First-principles data

Task: estimate the r2SCAN+rVV10 result for MgLaNi4 intermetallic [F-43m].
Answer: atomic volume 14.6 A^3/atom

Q: What does r2SCAN give for LiIO3 [P63] (-0.8% biaxial strain in the (0001) plane)?
A: The ε_zz (z normal to the (0001) plane) is 0.278 %.

Q: What does OFR2 give for Nb3IrPt2 intermetallic [P4/mmm]?
A: The atomic volume is 15.8 A^3/atom.

Q: What does r2SCAN give for Be1 P2 Si1 [Pna2_1]?
A: The calculated E_g is 1.46 eV.

Q: What does r2SCAN give for NaYRuH6 [F-43m] (-2.4% biaxial strain in the (111) plane)?
A: The lowest zone-center optical phonon frequency (negative if imaginary) is 168.7 1/cm, the ε_∞ (isotropic average) is 4.967, the long-wavelength refractive index n_∞ averaged over polarisation directions is 2.229 and the birefringence (n_e − n_o) is -0.006.

Task: estimate the PBEsol result for Ac1 Ag1 O1 Se1 [P4/nmm] (+1% biaxial strain in the (110) plane) (remark: doubtful).
Answer: ε_∞ (isotropic average) 7.509 and long-wavelength refractive index n_∞ averaged over polarisation directions 2.740

Q: What does vdW-DF-C09 give for MgHfGa2 [P4/mmm] (remark: without LO-TO splitting)?
A: The highest-frequency Γ mode without LO–TO splitting is 305 1/cm.

Q: What does rev-vdW-DF2 give for CaPdCu intermetallic [Imma] (remark: doubtful: it includes the strain energy of another functional's geometry)?
A: The ΔH_f is -0.52 eV per atom.

Q: What does PET-OMAD-S (machine-learned potential) give for Nb2W3C2N3 [P3m1]?
A: The ΔH_f is -0.62 eV per atom.

Task: estimate the LDA result for indium aluminum gallium selenide (In2AlGaSe4) [Cm] (remark: doubtful: it includes the strain energy of another functional's geometry).
Answer: energy relative to the composition-weighted average of InAlSe2 and InGaSe2 in their Cm forms 0.705 meV per atom

Q: What does HSE06 give for RuPtAgAl3 [Amm2]?
A: The atomic volume is 14.8 A^3/atom.

Task: estimate the r2SCAN result for NiCoAl [Cmcm].
Answer: ΔH_f -0.41 eV per atom

Task: estimate the SevenNet-l3i5+D3(BJ) (machine-learned potential) result for Bi1 F6 N1 O2 [Cmmm] (at 1.5 GPa).
Answer: lowest zone-center optical phonon frequency (negative if imaginary) -46.78 1/cm

Q: What does r2SCAN+D3(BJ)+SOC give for indium aluminum antimonide (In4AlSb5) [I-4] (remark: doubtful: it includes the strain energy of another functional's geometry)?
A: The ΔH_f is -0.22 eV per atom.

Task: estimate the r2SCAN result for Sn3Si11 [I-4m2].
Answer: atomic volume 22.9 A^3/atom

Task: estimate the HSE06 result for B2 FeSi (-1% biaxial strain in the (111) plane).
Answer: density of states within about 0.2 eV of the Fermi energy 0.050 states/eV per atom, strain energy E_s 2.671 meV per atom and mean in-plane stress σ_∥ (positive = tensile) -4.494 GPa